First-principles data

HSE predicts that the complex formed by substitutional C on the Si site and a missing Si atom ($\mathrm{C_{Si}}$–$\mathrm{v_{Si}}$) in zinc blende Si$_{0.5}$Ge$_{0.5}$ (chemically ordered alloy, total spin moment of 0 μ_B in the 0 charge state and 1 μ_B in the -1 charge state) (remark: the same atoms are lower as another defect; the spin is unsure; the carrier changes its orbital on the way; from an extrapolated curve; such barriers missed their lab check, and real ones can be far lower) has a classical barrier to electron trapping by the defect in charge state 0, from configuration-coordinate curves of 0.88 eV. r2SCAN ΔSCF on HSE06 geometries predicts that a Si atom (bonded to 2 O at 1.62 to 1.64 Å and 2 Si at 2.31 to 2.42 Å; 0.1 Å into the amorphous SiO2 from the interface) in a stack of model structure 2 for the SiO$_{2}$-on-Si(001) system (remark: atoms' shifts narrowly missed their lab check; one small model of the interface; the frozen core made Si's shifts 12% too large in test molecules; includes this model's interface dipole) has a Si 2p XPS peak shift towards higher binding energy from the average position inside the elemental silicon of 1.87 eV. r2SCAN+rVV10 predicts that a free-standing ZrO$_{2}$ slab (parent phase: polar orthorhombic Pca21, orientation: (011), cation layers: 4) (polar c axis, 38 Å² surface cell with 3 H$_{2}$O adsorbed per face and 1 H⁺ moved from the P+ face to the P− face) (remark: not checked against measurements) has a surface stress component parallel to the 5.27 Å lattice vector (positive = tensile) of -0.65 N/m, a diagonal component of the surface stress tensor perpendicular to the 5.27 Å lattice vector (tension taken as positive) of 0.90 N/m and a shear surface stress along the 5.27 Å cell edge (absolute value) of 0.14 N/m. r2SCAN + T-matrix and Boltzmann transport predicts that P on Al's site in zinc-blende AlAs (F-43m) (charge +2, no free-carrier scattering, 1e20 defects/cm³) (remark: this method missed its lab check on dopants that give free carriers; the defect's scattering is probably a little low) has a lattice thermal conductivity κ$_{L}$ at 300 K including only the force-constant perturbation of the defect of 58.8 W/m-K. B2GP-PLYP-D3(BJ)//ωB97X-D3(BJ) gives electron-impact cracking of YHCl$_{2}$ gas to YHCl⁺ + Cl + 2e⁻ (remark: not checked against measurements) a thermodynamic threshold energy at 0 K of 11.74 eV. rev-vdW-DF2 predicts that the band of the umbrella of CH3 bonded to O (mixed with the scissor of CH2 bonded to two C; 3 modes per cell) at the reacting site after the step O-H* + Si(nPr)(OMe)3 → O-Si(nPr)(OMe)2* + MeOH on a-SiO$_{2}$ (4.1 OH/nm²) (simulation cell of 1.5 nm²) (remark: such values missed their lab check in r2SCAN+rVV10; one small patch, and a learned potential made the glass; the product may have lower forms) has an intensity-weighted centroid of the harmonic frequencies of 1433 cm⁻¹. PBEsol ΔSCF on r2SCAN+rVV10 geometries predicts that an N atom (in C6H14NSi; bonded to 2 C and Si) of reacted SiH3(NiPr2) (split into C6H14NSi (on O and Ru) and 3 × H (on Ru)) on Ru(0001), with a quarter layer of O in hcp hollows (2×2) (coverage 0.99 per nm²) (remark: not checked against measurements; other products may be lower) has a N 1s CLS (reference: N bonded to 2 C and Si in SiH$_{3}$(NiPr$_{2}$) gas, WF of the adsorbate-free surface added) of -0.71 eV. r2SCAN+SOC + Boltzmann transport gives Au$_{3}$Cd (Pm-3m, No. 221) (remark: the same calculation in r2SCAN missed its lab check) a carrier mean free path of the electrons at 295 K, as the ρλ product over the electron-phonon resistivity of 11.9 nm and a current-weighted electron MFP at 295 K of 12.4 nm. harmonic transition-state theory on r2SCAN+rVV10//rev-vdW-DF2 predicts that the reaction cyclo[CH(SiI2)CHCHCHCH]* → (Cp)* + SiI2* on Si-terminated NbSi2(10-12) (remark: the same calculation in rev-vdW-DF2 missed its lab check on barriers; the surface itself rearranges; further bonds break past the saddle) has a log10 of the reverse reaction rate per site in s⁻¹ at unit coverages and 300 °C of 3.2. DD-PBE0 predicts that a single Cl-for-O substitution in an amorphous oxide with cation composition In:Ga:Zn = 2:1:2 (O site, original bond lengths Ga–O 1.94 Å, Zn–O 1.98 and 1.99 Å, In–O 2.22 Å) (remark: a learned potential made the glass; not checked against measurements; one site in one model) has a reaction energy E$_{r}$ for occupying the vacant O site from ½Cl$_{2}$ (charge state going from 0 to +1, electron chemical potential at the CBM, negative if downhill) of -1.86 eV and a reaction energy E$_{r}$ for occupying the vacant O site from ½Cl$_{2}$ (charge state going from +2 to +1, electron chemical potential at the CBM, negative if downhill) of -2.71 eV. B2GP-PLYP-D3(BJ)//ωB97X-D3(BJ) gives the gas-phase dissociative electron attachment e⁻ + Li(Me-amd) → Li + Me-amd⁻ (Me-amd: N,N'-dimethylacetamidinato) (remark: not checked against measurements) a thermodynamic threshold energy at 0 K of 2.06 eV. DD-r2SCAN predicts that In on Sn's site in rutile SnO2 (P42/mnm) (in its lowest form at each charge) (remark: not checked against measurements) has a relaxation volume in charge state 0 of 5.6 Å^3. RPBE predicts that the coincidence interface of Si-terminated NiSi2(111) with O-terminated α-quartz SiO2(0001) (near-coincidence 7:4 cell, rotated through 19.1°, SiO$_{2}$ layer under 2.4% and 2.4% in-plane strain) (remark: not checked against measurements; an idealized interface; a lower structure may exist; the partner has distorted; the bare oxygen-rich face may have a lower form) has a W$_{sep}$ for cleavage within the NiSi$_{2}$, interfacial NiSi$_{2}$ layer left on the interface of 1.99 J/m^2. RPBE//r2SCAN+rVV10 predicts that the removal of one surface atom as CuF(g) on clean Cu(111) surface after uptake of 27.3 F atoms/nm² (cell area 0.66 nm²) (remark: not checked against measurements; a rebuilt layer, which a real surface needn't reach; an upper bound) has a lowest removal energy found among the sites, with any ligands supplied by the surface of 2.31 eV. DLPNO-CCSD(T)/CBS//B3LYP-D4 plus ωB97M-V/SMD solvation predicts that Si(OH)$_{3}$–CH$_{3}$ + NH$_{2}$O⁻(aq) (Si–C cleavage, low-k SiCOH cluster model) (3 additional explicit water molecules, 1 M etchant, associative mechanism) (remark: this method missed its lab check; B3LYP-D4 and ωB97M-V disagree, so the saddle may be misplaced) has a largest free energy barrier at 25 °C measured from the reactants or any preceding minimum of 138.9 kJ/mol and a base-10 logarithm of the per-bond Eyring rate in s⁻¹ at 25 °C and an etchant concentration of 1 mol L⁻¹ of -11.5. harmonic transition-state theory on RPBE//rev-vdW-DF2 predicts that the dissociation of adsorbed CH$_{3}$NHCH$_{2}$ into adsorbed CH$_{3}$NHCH and H on W(110) has a log10 of the forward rate constant in s⁻¹ at 200 °C of 8.6, a log10 of the forward rate constant in s⁻¹ at 300 °C of 9.4, a log10 of the forward rate constant in s⁻¹ at 400 °C of 10.0 and a log10 of the reverse reaction rate per site in s⁻¹ at unit coverages and 300 °C of 4.6. PBE0-D3(BJ)//ωB97X-D3(BJ) gives the gas-phase ion-pair formation e⁻ + RhMeF2 → RhF2⁻ + CH3⁺ + e⁻ (remark: not checked against measurements) a thermodynamic threshold energy at 0 K of 9.40 eV. BEEF-vdW on rescaled rev-vdW-DF2 geometries gives a single N_Si defect 3.1 Å beneath the Si-terminated (111) surface of C54-TiSi$_{2}$ (cell edges a₀ < b₀ < c₀, N sits off the site in the optimized structure) (remark: the same calculation in rev-vdW-DF2 missed its lab check on pure metals; the clean surface is partly reconstructed; a host atom moved far off its site; reference state: metastable, as a structure with a displaced host atom lies lower) a seg. energy (ref. like site at depth 4.4 Å, negative favors this site) of -0.24 eV. r2SCAN+rVV10 gives a full inhibitor layer of bis(dimethylamino)dimethylsilane (bound by SiMe2(NMe2)2 → SiC4H12N* + C2H6N*) on clean (100) surface of TiN (surface cell area 1.78 nm², 1.1 molecules nm⁻²) (remark: this method missed its lab check on layers' densities and losses) a mean reaction energy, ΔE$_{rxn}$, per molecule of -1.56 eV and a reaction energy for returning the most weakly bound molecule to the layer of -1.59 eV. transition-state theory on ωB97M-V//PBE0-D3(BJ) gives the gas-phase reaction InH2(iPr) → InH3 + propene (remark: not checked against measurements) a log10 of the first-order rate coefficient at the high-pressure limit, in s⁻¹, at 200 °C of -3.6, a log10 of the first-order rate coefficient at the high-pressure limit, in s⁻¹, at 300 °C of -0.7 and a log10 of the first-order rate coefficient at the high-pressure limit, in s⁻¹, at 400 °C of 1.4. GGA-PBEsol gives N at the asymmetric grain boundary (Σ75, 52.2°, (3 -4 0)/(2 -11 10)) in face-centered cubic Ir (lowest arrangement found, 3.61 solute atoms per nm²) (remark: not checked against measurements; the solute changed the boundary's structure) a per-solute average segregation energy vs. the ground-state site in bulk Ir, negative if bound of -2.07 eV. transition-state theory on rev-vdW-DF2//r2SCAN+rVV10 predicts that the reaction EtOH → OEt* + H* (by O-H scission; EtOH = ethanol) on amorphous WO$_{3}$ slab with a surface OH density of 4.1 per nm², modeling the native oxide on tungsten (supercell area 1.46 nm², p$_{gas}$ = 10 Pa) (remark: this method missed its lab check on sticking probabilities; one patch of a glass that a learned potential made; with estimated vibrations) has a k$_{B}$ T² d ln k/dT for the reaction from the adsorbed state at 250 °C of 0.99 eV, a log10 of the rate constant from the adsorbed state in s⁻¹ at 250 °C of 4.0, a log10 of the back-reaction rate constant in s⁻¹ at 250 °C of 5.7 and a log10 of the one-way (forward) rate per site in s⁻¹ at 250 °C, with no reverse reaction of -1.9. HISS predicts that Mg substituting for Ga, with H added, near the a-HfO$_{2}$/a-InGa$_{3}$Zn$_{2}$O$_{8}$ interface (a-InGa$_{3}$Zn$_{2}$O$_{8}$ side of interface 1, d = 2.9 Å) (remark: one site in one model; not checked against measurements) has a DFT reaction energy of passivation against H$_{2}$ molecules, E$_{F}$ at mid-gap in amorphous InGa$_{3}$Zn$_{2}$O$_{8}$ (negative values exothermic) of -2.61 eV. r2SCAN+rVV10 gives the reaction Mo(cht)(CO)2* + H2 → Mo(cht)(CO)(H2)* + CO on amorphous Al2O3 with 7.2 OH per nm², carrying the product of Mo(cht)(CO)3 → Mo(cht)(CO)2* + CO (1.11 nm² cell) (remark: not checked against measurements; one patch of a glass that a learned potential made; the slab has a lower form) a reaction energy to the adsorbed products, relative to the separated reactants of 1.07 eV, an E(separated products) − E(separated reactants) of 1.32 eV and an E$_{des}$ of the gaseous product of 0.25 eV. detailed balance with unit sticking on r2SCAN+rVV10//rev-vdW-DF2 gives CH$_{3}$OH/θ-CuAl$_{2}$(001) (Al-terminated) (remark: the same calculation in rev-vdW-DF2 missed its lab check on binding energies) a log10 k$_{des}$ (s⁻¹) at 200 °C of 7.3, a log10 k$_{des}$ (s⁻¹) at 300 °C of 8.8 and a log10 k$_{des}$ (s⁻¹) at 400 °C of 9.8. CCSD(T)//PBE0-D3(BJ) gives the gas-phase reaction Rh(acac)(cod) → Rh(CH3)(cod) + CH3C(O)CHCO (acac: acetylacetonate, cod: 1,5-cyclooctadiene) (remark: not checked against measurements) a 298 K enthalpy of reaction of 308.9 kJ/mol. r²SCAN predicts that an O atom (bonded to 4 Zn; 2.54 Å from the defect) at interstitial H (charge -1; as H on metal; nearest metals Zn at 1.6 Å, Zn at 1.9 Å, Zn at 2.4 Å, Zn at 2.4 Å and Zn at 2.9 Å) in amorphous In-Zn mixed oxide with a molar In-to-Zn ratio of 1:5 (remark: not checked against measurements; a learned potential made the glass; usually not the lowest form at this charge; without the cell's charged background, about 0.2 eV higher per unit of positive charge; with the core hole its sign may differ) has an O 1s binding energy shift without final-state effects, relative to the O average in the defect-free film of 0.23 eV and an initial-state ΔBE(O 1s) vs. the same atom without the defect of -0.03 eV. r2SCAN+rVV10 gives atomic F adsorbed on bare NiSi(010), in the setting Pnma, whose b is the shortest axis (coverage 0.89 per nm²) (remark: not checked against measurements; the thin slab distorts; the surface is metastable, as it has a lower form) an adsorbate binding energy E$_{b}$ (more negative = stronger binding) of -5.57 eV and an adsorption energy with respect to 1/2 F$_{2}$(g) of -4.71 eV. ωB97M-V//ωB97X-D3(BJ) predicts that the homogeneous gas reaction in which Co(CO)$_{2}$(NO) oxidatively adds Si$_{2}$H$_{6}$ to afford Co(SiH$_{3}$)$_{2}$(CO)$_{2}$(NO) (remark: this method missed its lab check on activation energies; spin-contaminated) has a 298 K enthalpy of the transition structure for elementary step 2 of 2 on the singlet PES relative to infinitely separated reactants of -3.8 kJ/mol. ωB97M-V/SMD//B3LYP-D4 predicts that the second transition state in the aqueous cleavage of the Si-O bond of Si(OH)2F-OSi(OH)3 (a cluster model of SiO2) by H2SO4 (3 further explicit waters, etchant at 1 mol/L, its parts already together, associative path; at this point: H transfer) has a Si–O(leaving group) Wiberg bond index of 0.38, a charge of the central Si in Knizia's intrinsic atomic orbital scheme of 1.93 e and an IAO charge q(O) of the leaving atom of -0.92 e. RPBE//r2SCAN+rVV10 gives the reaction N-H* + SiHCl3 → N-SiCl3* + H2 (first ligand exchange) on (0001)-oriented beta-Si$_{3}$N$_{4}$ with surface concentrations of 6.0 NH$_{2}$/nm2 and 6.0 NH/nm2 (simulation cell of area 1.50 nm²) (remark: not checked against measurements) an adsorption energy E$_{ads}$ of the reactant (negative = exothermic) of 0.42 eV, a net energy change from isolated reactants to isolated products of -0.28 eV, a reaction energy from isolated reactants to adsorbed products (before desorption) of -0.27 eV and an E$_{des}$ of the gas-phase product of -0.02 eV. r2SCAN+rVV10 predicts that AlMe2(OiPr) adsorbed on bare anatase TiO2(101) (undissociated, 0.86 molecules/nm²) (remark: not checked against measurements; counts from the monomer, though the vapour can be largely dimers) has an adsorbate binding energy E$_{b}$ (more negative = stronger binding) of -2.68 eV.